{"compound": "methylated amorphous SiO2 with 2.8 Si-CH3/nm² and 1.4 OH/nm² (model of SiOCH)", "system": "reaction [C5H9O2]* + Ru(EtCp)2 → EtCp* + [C5H9O2]Ru(EtCp) (Ru(EtCp)2 = bis(ethylcyclopentadienyl)ruthenium) at a full inhibitor layer of pivalic acid (bound by tBuCOOH + OH* → C5H9O2* + H2O; 0.7 per nm²), 1.45 nm² cell, gas at 10 Pa", "method": "transition-state theory on ωB97M-V//r2SCAN+rVV10", "remark": "not checked against measurements; a higher saddle may lie on the way; from a constrained structure, not a true saddle; one patch of a glass that a learned potential made; the slab may have a lower form; with estimated vibrations", "decadic logarithm of the rate coefficient in s⁻¹ for reaction out of the adsorbed state at 250 °C": -28.7}
{"compound": "amorphous HfO2 film surface with an areal OH density of 6.7/nm²", "system": "reaction PH3 → PH2* + H*, 1.19 nm² cell, gas at 10 Pa", "method": "transition-state theory on HSE06-D3(BJ)//r2SCAN+rVV10", "remark": "r2SCAN+rVV10 missed its lab check on sticking probabilities; a lower path may exist; one patch of a glass that a learned potential made; other bonds change too; with estimated vibrations", "decadic logarithm of the rate coefficient in s⁻¹ for reaction out of the adsorbed state at 250 °C": -7.0}
{"compound": "a-Si3N4 with 4.3 NH2/nm² and 4.3 NH/nm²", "system": "reaction N-H* + Ti(NMe2)4 → N-Ti(NMe2)3* + HNMe2 (Ti(NMe2)4 = tetrakis(dimethylamido)titanium) at a full inhibitor layer of acetylacetone (enol) (bound by Hacac + NH2* → C5H7O2* + NH3; 3.4 per nm²), 1.16 nm² cell, gas at 10 Pa", "method": "transition-state theory on optB88-vdW//r2SCAN+rVV10", "remark": "not checked against measurements; from a constrained structure, not a true saddle; its edge-sharing tetrahedra may be unusually reactive; one patch of a glass that a learned potential made; the slab has a lower form; with estimated vibrations", "decadic logarithm of the rate coefficient in s⁻¹ for reaction out of the adsorbed state at 250 °C": -58.1}
{"compound": "pristine Ru(0001)", "system": "reaction MoOF4 → MoF4* + O*, 1.01 nm² cell, gas at 10 Pa", "method": "transition-state theory on optB88-vdW//r2SCAN+rVV10", "remark": "r2SCAN+rVV10 missed its lab check on sticking probabilities; a lower path may exist; a structure isn't fully relaxed; an unconfirmed saddle; the adsorbed molecule has a nearly broken bond; with estimated vibrations", "decadic logarithm of the rate coefficient in s⁻¹ for reaction out of the adsorbed state at 250 °C": 9.1}
{"compound": "amorphous Al2O3 film surface with an areal OH density of 7.2/nm²", "system": "reaction O-H* + MoO2Cl2 → O-MoO2Cl* + HCl at a full inhibitor layer of methanesulfonic acid (bound by MeSO3H + OH* → CH3SO3* + H2O; 3.6 per nm²), 1.11 nm² cell, gas at 10 Pa", "method": "transition-state theory on rev-vdW-DF2//r2SCAN+rVV10", "remark": "not checked against measurements; one patch of a glass that a learned potential made; the slab has a lower form; with estimated vibrations", "decadic logarithm of the rate coefficient in s⁻¹ for reaction out of the adsorbed state at 400 °C": -0.9}
{"compound": "pristine W(110)", "system": "reaction AlMe2(OiPr) → AlMe(OiPr)* + Me* (AlMe2(OiPr) = isopropoxodimethylaluminium) at a full inhibitor layer of acetic acid (bound by AcOH → C2H3O2* + ½ H2; 7.4 per nm²), 1.48 nm² cell, gas at 10 Pa", "method": "transition-state theory on optB88-vdW//r2SCAN+rVV10", "remark": "not checked against measurements; from a constrained structure, not a true saddle; the inhibitors move aside, over an unknown barrier; with estimated vibrations", "decadic logarithm of the rate coefficient in s⁻¹ for reaction out of the adsorbed state at 250 °C": -56.5}